DFT results

clean Mo(110), reaction MoO2Cl2 → MoO2Cl2* (between the inhibitors) at a full inhibitor layer of hexafluoroacetylacetone (enol) (bound by Hhfac → C5HO2F6* + ½ H2; 2.6 per nm²), cell footprint 1.54 nm² by r2SCAN+rVV10 (remark: not checked against measurements; the inhibitors move aside, over an unknown barrier) → energy of the adsorbed products relative to the separated reactants -2.50 eV